DFT results

Within r2SCAN0, rhombohedral gallium rhodium ruthenium fluoride (Ga₇Rh₈RuF₄₈) [R-3, #148] is found to have a heat of formation of -2.47 eV per atom.
Within r2SCAN+rVV10, tetragonal Ba-Pd-Zn compound BaPd₂Zn₂ [I4/mmm, #139] is found to have a heat of formation of -0.51 eV per atom.
B11 ZrAg [P4/nmm, #129] was studied in r2SCAN, where its heat of formation equals -0.12 eV per atom.
tetragonal zinc titanium nitride [I-42d, #122] was studied in r2SCAN, where its heat of formation equals -1.05 eV per atom.
Sr2Co3O8 [R-3m] was studied in r2SCAN, where its heat of formation equals -1.74 eV per atom.
triclinic nickel zinc silicide (Ni₃ZnSi₂) [P1, #1] was studied in r2SCAN, where its heat of formation equals -0.43 eV per atom.
Within HSE06, orthorhombic strontium lead zirconium oxide (SrPb₁₅Zr₁₆O₄₈) [Imm2, #44] is found to have a heat of formation of -2.59 eV per atom.
Within r2SCAN, cubic Lu-Hf-Ru compound LuHfRu₂ [Fm-3m, #225] is found to have a heat of formation of -0.68 eV per atom.
monoclinic germanium arsenide was studied in optB86b-vdW, where its heat of formation equals -0.04 eV per atom.
Pd6CuSn2 [C2/m] was studied in r2SCAN, where its heat of formation equals -0.42 eV per atom.
monoclinic Ge₃Se₄ [C2/m, #12] was studied in r2SCAN+rVV10, where its heat of formation equals -0.16 eV per atom.
rhombohedral Sr₂CuO₂Cl [R-3m, #166] was studied in r2SCAN, where its heat of formation equals -2.39 eV per atom.
Within r2SCAN, LaCuOTe [P21/m] (no spin) is found to have a heat of formation of -2.08 eV per atom.
cubic cadmium palladium oxide (CdPd₃O₄) [Pm-3n, #223] was studied in r2SCAN, where its heat of formation equals -0.76 eV per atom.
triclinic In₁₆ON₁₆ [P1, #1] (no spin) was studied in r2SCAN, where its heat of formation equals -0.07 eV per atom.
Within r2SCAN, orthorhombic barium silver gold oxide (Ba₄AgAuO₆) [Cmcm, #63] is found to have a heat of formation of -2.09 eV per atom.